First-principles data

Formula; Space group; System; Theory; Remark; Result
AlN(0001) with 3/4 ML of F (1 ML = one per top-layer Al atom); -; "N atom (bonded to 2 C and Hf; one of 2 alike) of intact adsorbed Hf(NMe2)4, adsorbed at an areal density of 1.00/nm²"; PBEsol ΔSCF on r2SCAN+rVV10 geometries; "not checked against measurements; the slab has an unscreened polarization field; partly dissociated, with a bond stretched by over 18%; a bond of the surface opens"; N 1s BE shift from N attached to 2 C and one Hf in TDMAHf vapor 0.54 eV
(110) surface of molybdenum with a 2×1 superstructure of oxygen in threefold hollows at half-monolayer coverage; -; "N atom (in C4H10N; bonded to 2 C, and to 2 Mo of the surface) of reacted Hf(NEt2)4 (split into C12H30HfN3 (on O) and C4H10N (on Mo)), adsorbed at an areal density of 0.55/nm²"; RPBE ΔSCF on r2SCAN+rVV10 geometries; "not checked against measurements; other products may be lower"; core-level N 1s binding-energy shift (relative to N bonded to 2 C and Hf in gaseous Hf(NEt2)4, after adding the adsorbate-free surface's work function) 0.50 eV
alpha-GaN; -; Be-for-Ga substitution next to a F interstitial, charge 0, atom: N with 1 F at 1.54 Å and 3 Ga at 1.94 to 2.00 Å, 1.5 Å from the defect; r2SCAN ΔSCF; "such values missed their lab check; less sure, as charge may have moved towards the hole"; "N 1s core-level binding energy shift from the defect-free crystal 1.89 eV; core-hole screening component of the nitrogen 1s XPS chemical shift vs. the defect-free crystal -0.28 eV"
hydroxylated (-111) surface of monoclinic HfO2 with 2.3 terminal and 2.3 bridging OH groups per nm²; -; "N atom (in C4H12N2Sb; bonded to 2 C and Sb, and to Hf of the surface; one of 2 alike) of the adsorbed product of the step O-H* + Sb(NMe2)3 → O-Sb(NMe2)2* + HNMe2, adsorbed at an areal density of 0.76/nm²"; PBEsol ΔSCF on r2SCAN+rVV10 geometries; "not checked against measurements; the product may have lower forms; less sure, as electrons probably drifted into a level that the hole pulls down"; core-level N 1s binding-energy shift (relative to N bonded to 2 C and Sb in gaseous Sb(NMe2)3) 0.50 eV
Si3N4/GaN stack with interfaces on the polar GaN faces; -; "N atom (bonded to 3 Si at 1.75 to 1.86 Å; 3.3 Å from the defect's centre; 2.8 Å into the amorphous Si3N4 from the interface at the N face (000-1) of GaN) at interstitial H (charge +1; 0.2 Å into the amorphous Si3N4 from the interface at the N face (000-1) of GaN) in a stack"; HSE06 ΔSCF; "atoms' shifts narrowly missed their lab check; one small model of the interface"; N 1s core-level shift (CLS) referenced to the same atom in the defect-free cell 0.32 eV
bare Ru(0001); -; "N atom (bonded to 2 C and Zr, and to Ru of the surface; one of 2 alike) of intact adsorbed ZrCp(NMe2)3, coverage 0.99 per nm²"; PBEsol ΔSCF on r2SCAN+rVV10 geometries; "not checked against measurements; partly dissociated, with a bond stretched by over 18%"; core-level N 1s binding-energy shift (relative to N bonded to 2 C and Zr in gaseous ZrCp(NMe2)3, a mean over 3 such atoms, after adding the adsorbate-free surface's work function) 0.94 eV
dehydrated amorphous SiO2 with strained, exposed Si sites and 1.4 free OH/nm²; -; "N atom (in C9H17N2Zr; bonded to 2 C and Zr; N-C 1.44 to 1.46 Å, N-Zr 2.05 Å) of reacted ZrCp(NMe2)3 (split into C9H17N2Zr (on O) and C2H6N (on Si)), adsorbed at an areal density of 0.69/nm²"; r2SCAN ΔSCF on r2SCAN+rVV10 geometries; "not checked against measurements; one small patch, and a learned potential made the glass; the surface is metastable, as it has a lower form; other products may be lower"; "ΔBE N 1s vs. isolated ZrCp(NMe2)3 molecule (N bonded to 2 C and Zr, 3-atom average) 0.43 eV; initial-state part of the N 1s shift (relative to N bonded to 2 C and Zr in gaseous ZrCp(NMe2)3, a mean over 3 such atoms) 1.00 eV; final-state (screening) part of the N 1s shift (relative to N bonded to 2 C and Zr in gaseous ZrCp(NMe2)3, a mean over 3 such atoms) -0.57 eV"
bare α-Al2O3(0001); -; "N atom (in C6H18N3Zr; bonded to 2 C and Zr) of reacted ZrCp(NMe2)3 (split into C6H18N3Zr (on Al and O) and C5H5 (on Al)), coverage 0.73 per nm²"; HSE06 ΔSCF on r2SCAN+rVV10 geometries; "not checked against measurements; other products may be lower"; ΔBE N 1s vs. isolated ZrCp(NMe2)3 molecule (N bonded to 2 C and Zr, 3-atom average) 0.17 eV
Si3N4/Al0.25Ga0.75N stack with interfaces on the polar Al0.25Ga0.75N faces; -; "N atom (bonded to 4 Ga at 1.93 to 1.97 Å; 2.3 Å from the defect's centre; 3.8 Å into the Al0.25Ga0.75N from the interface at the metal face (0001) of Al0.25Ga0.75N) at interstitial H (charge -1; 5.1 Å into the Al0.25Ga0.75N from the interface at the metal face (0001) of Al0.25Ga0.75N) in a stack"; r2SCAN ΔSCF on HSE06 geometries; "atoms' shifts narrowly missed their lab check; one small model of the interface"; ΔBE(N 1s) vs. the interior average of defect-free Al0.25Ga0.75N -0.54 eV
SiO2/GaN stack with interfaces on the polar GaN faces; -; "N atom (bonded to 1 Ge at 1.87 Å and 3 Ga at 1.97 to 2.02 Å; bonded to the added Ge; 1.4 Å into the GaN from the interface at the Ga face (0001) of GaN) at a Ga dangling bond (backed by three N) with Ge in place of the Ga (charge +1; spin moment 1 μB; 0.7 Å into the GaN from the interface at the Ga face (0001) of GaN) in a stack"; PBEsol ΔSCF on HSE06 geometries; "atoms' shifts narrowly missed their lab check; one small model of the interface; the mean of any spin-split line"; ΔBE(N 1s) vs. the interior average of defect-free GaN 0.52 eV
amorphous Si3N4 bearing 4.3 NH2 groups and 4.3 NH groups per square nanometer; -; "N atom (in a molecule with no bond to the surface; bonded to 2 C and Si; one of 2 alike) of intact adsorbed SiMe2(NMe2)2, adsorbed at an areal density of 0.86/nm²"; r2SCAN ΔSCF on r2SCAN+rVV10 geometries; "not checked against measurements; one small patch, and a learned potential made the glass; the surface is metastable, as it has a lower form"; "N 1s core-level binding energy minus that of N bonded to 2 C and one Si in SiMe2(NMe2)2(g) -0.61 eV; N 1s core-level shift in the initial-state approximation, referenced to N bonded to 2 C and Si in gaseous Me2Si(NMe2)2 0.25 eV; N 1s core-level shift due to final-state relaxation (reference: nitrogen attached to 2 C and one Si in an isolated SiMe2(NMe2)2 molecule) -0.86 eV"
ZrSiO4; No. 141; N-for-O substitution next to a N-for-O substitution, charge 0, atom: N with 1 N at 1.52 Å, 1 Si at 1.74 Å and 2 Zr at 2.24 to 2.27 Å, part of the defect; r2SCAN ΔSCF; such values missed their lab check; "N 1s binding energy minus that of nitrogen substituting for oxygen in charge state -1 2.79 eV; initial-state term of ΔEB(N 1s) (reference: N on the O site, defect charge -1) 2.65 eV; final-state contribution to the N 1s core-level shift relative to N on the O site in charge state -1 0.14 eV"
bare (010) β-Ga2O3; -; N atom (bonded to O of the surface) of reacted NF3 (split into NO (with O from the slab, with no bond to the surface) and 3 × F (on Ga)), adsorbed at an areal density of 0.73/nm²; HSE06 ΔSCF on r2SCAN+rVV10 geometries; "not checked against measurements; the surface is metastable, as it has a lower form; other products may be lower; less sure, as electrons probably drifted into a level that the hole pulls down; functionals disagree widely"; EB(N 1s) − EB(N 1s of N bonded to 3 F in gas-phase NF3) -4.13 eV
hydroxylated anatase TiO2 (001) facet with 4.7 singly coordinated OH groups per nm²; -; N atom (bonded to 2 C, and to Ti of the surface) of intact adsorbed pyridine, adsorbed at an areal density of 0.78/nm²; r2SCAN ΔSCF on r2SCAN+rVV10 geometries; "not checked against measurements; the real surface's full reconstruction is left out"; "N 1s BE shift from N bonded to 2 C in gaseous pyridine 0.42 eV; initial-state part of the N 1s shift (relative to N bonded to 2 C in gaseous pyridine) 2.02 eV; final-state (screening) part of the N 1s shift (relative to N bonded to 2 C in gaseous pyridine) -1.60 eV"
BN; F-43m; C on B's site next to C on B's site, charge 0, atom: N with 2 C at 1.47 Å and 2 B at 1.59 Å, 1.5 Å from the defect; HSE06 ΔSCF on r2SCAN geometries; such values missed their lab check; N 1s core-level binding energy shift from the defect-free crystal 1.81 eV
pseudomorphic Al0.25Ga0.75N on GaN(0001); -; "N atom (bonded to 4 Ga at 1.93 to 1.97 Å; 3.2 Å from the defect's centre; 6.2 Å into the GaN from the interface at the N face (000-1) of GaN) at an N vacancy (charge +1; 6.2 Å into the GaN from the interface at the N face (000-1) of GaN) in a stack"; HSE06 ΔSCF; "atoms' shifts narrowly missed their lab check; one small model of the interface; the alloy is an ordered stand-in"; N 1s core-level shift (CLS) referenced to the same atom in the defect-free cell 0.41 eV
pristine TiN (100) facet; -; "N atom (in C6H14N; bonded to 2 C, and to Ti of the surface) of the adsorbed product of the step SiH3(NiPr2) → SiH3* + NiPr2*, adsorbed at an areal density of 0.86/nm²"; r2SCAN ΔSCF on r2SCAN+rVV10 geometries; "not checked against measurements; the product may have lower forms"; "vacuum-referenced N 1s BE shift (adsorbate-free substrate's work function added) from the gas-phase SiH3(NiPr2) value for N with bonds to 2 C and Si -3.28 eV; initial-state part of the N 1s shift (relative to N bonded to 2 C and Si in gaseous SiH3(NiPr2), after adding the adsorbate-free surface's work function) -0.66 eV; final-state (screening) part of the N 1s shift (relative to N bonded to 2 C and Si in gaseous SiH3(NiPr2), after adding the adsorbate-free surface's work function) -2.62 eV"
ZnO(10-10) (wurtzite, clean surface); -; "N atom (in C6H14N; bonded to 2 C, and to 2 Zn of the surface) of the adsorbed product of the step SiH3* → SiH2* + H* (earlier: SiH3(NiPr2) dissociates at its bond to NiPr2), adsorbed at an areal density of 0.75/nm²"; HSE06 ΔSCF on r2SCAN+rVV10 geometries; "not checked against measurements; the product may have lower forms"; N 1s binding energy shift relative to N bonded to 2 C and Si in gas-phase SiH3(NiPr2) -1.09 eV
adsorbate-free Ta (110) facet; -; "N atom (in C2H6N; bonded to 2 C, and to 2 Ta of the surface) of the adsorbed product of the step Ti(NMe2)4 → Ti(NMe2)3* + NMe2*, adsorbed at an areal density of 0.81/nm²"; PBEsol ΔSCF on r2SCAN+rVV10 geometries; "not checked against measurements; the product may have lower forms"; N 1s BE shift vs. N bonded to 2 C and Ti in Ti(NMe2)4(g) (adsorbate-free surface WF added) 0.62 eV
SiO2-covered Si3N4; -; "N atom (bonded to 2 Si at 1.68 to 1.72 Å and 1 Al at 1.86 Å; bonded to the added Al; 2.9 Å into the amorphous Si3N4 from the interface) at a Si dangling bond (backed by three N) with Al in place of the Si (charge -1; spin moment 1 μB; 2.1 Å into the amorphous Si3N4 from the interface) in a stack"; PBEsol ΔSCF on HSE06 geometries; "atoms' shifts narrowly missed their lab check; one small model of the interface; the mean of any spin-split line"; ΔBE(N 1s) vs. the interior mean of defect-free amorphous Si3N4 -1.62 eV